Q: What does r²SCAN give for a (101)-oriented BaNb8O14 surface [Pbam, No. 55]?
A: The surface formation energy is 1.5 J/m².